Calculated properties

Compound	Symmetry	Theory	Remark	Volume [Å³/atom]
NbMo	Pm-3m	DFT (PBEsol)	-	16.3
Na<sub>4</sub>LiSbO<sub>5</sub>	Cm	r2SCAN meta-GGA	-	12.6
AuAg<sub>2</sub>InSn	Fmm2	r2SCAN meta-GGA	-	20.9
MgZn<sub>2</sub>Se<sub>2</sub>Te	Cmc2<sub>1</sub>	DFT (PBEsol)	-	25.5
La<sub>2</sub>CuSn<sub>4</sub>	Pm	DFT (PBEsol)	-	25.7
RaMnSbF	P4/nmm	DFT (PBEsol)	not the ground state	24.5
KSnH	P21/m	DFT (PBEsol)	-	26.6
HfIrSb	P-42m	DFT-LDA	-	20.7